DFT-HSE06 gives Ta3Co2Cu [P4/mmm] a N(E) within ~0.2 eV of E_F of 0.657 states/eV per atom.
LAK gives LuYTl6 [P4/mmm, tetragonal] a N(E) within ~0.2 eV of E_F of 0.443 states/eV per atom.
v2-sregTM predicts that MgCdTe2 [P4/mmm] has a N(E) within ~0.2 eV of E_F of 0.290 states/eV per atom and a mean carrier speed at the Fermi energy of 3.613 10⁵ m/s.
DFT-PBEsol gives MnIr2Al [P4/mmm, tetragonal] a N(E) within ~0.2 eV of E_F of 0.447 states/eV per atom, a mean carrier speed at the Fermi energy of 2.885 10⁵ m/s, a spin polarization P close to the Fermi level of 93.91 % and a largest on-site spin moment of 3.345 μ_B.